First-principles data

polar orthorhombic (Pca21) HfO2 with Ce on 6.25% of the cation sites, (111) film at -3% biaxial strain, one quasi-random Hf30Ce2O64 cell, uniform polarization reversal with the polar and spacer layers swapping roles
functional: r2SCAN+rVV10
V/N_cation at the transition state: 33.39 Å^3
theoretical bandgap (at the transition state): 2.59 eV

Si(111) with one H on each top Si atom, etch step H2O2(g) → H2O (near the surface, with no covalent bond to it) + O (on its neighbour Si and the site's own Si), with the surface's Si-Si (the named bond) parted (the first reaction of H2O2 near the Si-Si back bond of (*Si)2SiF2; once the site has reacted with 1 HF), simulation cell with a 1.15 nm² cross-section parallel to the surface
functional: HSE06-D3(BJ)//r2SCAN+rVV10
remark: r2SCAN+rVV10 missed its lab check on barriers; another bond may react more easily
activation barrier relative to the adsorbed state: 0.67 eV
relative energy of the transition state, with the separated reactants as zero: 0.41 eV
activation energy of the reverse reaction: 5.56 eV
largest cumulative energy rise between any state and a later one on the reaction pathway: 0.67 eV

clean W(110), reaction Hf(NMe2)4 → C8H23HfN4* + H* (by C-H scission; Hf(NMe2)4 = tetrakis(dimethylamido)hafnium) at a full inhibitor layer of 1,3-diisopropylimidazol-2-ylidene (bound by IiPr → C9H15N2* + ½ H2; 1.3 per nm²), less one molecule per cell,, 1.48 nm² slab cell, gas phase at 10 Pa
functional: transition-state theory on rev-vdW-DF2//r2SCAN+rVV10
remark: not checked against measurements; an unconfirmed saddle; its electronic state is in doubt; with estimated vibrations
Arrhenius activation energy of the reaction from the adsorbed state at 250 °C: 0.33 eV
log10 of the rate constant from the adsorbed state in s⁻¹ at 250 °C: 9.9
log10(k_−1/s⁻¹) for the reverse step at 250 °C: 2.2
log10 of the reactive uptake coefficient at 250 °C: 0.0

t-HfO2 (110) slab in vacuum (P42/nmc, 8 cation layers), 2 adsorbed H2O per face per 26 Å² surface unit cell, indices based on a 3.6 × 3.6 × 5.2 Å unit cell
functional: HSE06 on r2SCAN+rVV10 geometries
remark: not checked against measurements; it may have no barrier to the lower form; sensitive to the arrangement of H; only metastable; the k-mesh can miss a band edge
mean IE of the two faces: 6.63 eV
mean of the top- and bottom-surface EAs: 0.69 eV
theoretical bandgap (counting any surface states): 5.93 eV

cluster of 3 Sn atoms on α-cristobalite SiO2(101) with 4.9 surface F per nm², adsorption only, no surface reaction
functional: r2SCAN+rVV10
remark: this method missed its lab check
energy of the heaped or upright form less the flat-lying form: 0.10 eV

Cu3Al (Pmmn), cell chosen so that a < b
functional: PBEsol + defect scattering theory
remark: not checked against measurements
Δρ0 per at.% excess Cu, Cu_Al antisite-compensated, dilute limit: 2.66 μΩ-cm
specific residual resistivity of excess Al accommodated as Al_Cu antisites on 4e sites (dilute limit): 2.46 μΩ-cm

wurtzite GaN with Zn on 16.7% of the cation sites and Sn on 16.7% of the cation sites, stress-free, one quasi-random Ga32Zn8Sn8N48 cell
functional: HSE
remark: the same calculation in r2SCAN+rVV10 missed its lab check
ordinary component of the high-frequency dielectric tensor, E ⊥ c: 5.53
high-frequency dielectric constant parallel to the c axis: 5.70

aqueous cleavage of the Si-O bond of Si(OH)2(O⁻)-OSiH3 (a cluster model of SiO2 in an alkali) by water (helped by H3PO4), 3 extra explicit H2O, [etchant] = 1 M, associative pathway
functional: PBE0-D3(BJ)/SMD//B3LYP-D4
remark: this method missed its lab check
Gibbs free energy change from the separated reactants to the product complex at 25 °C: -48.9 kJ mol⁻¹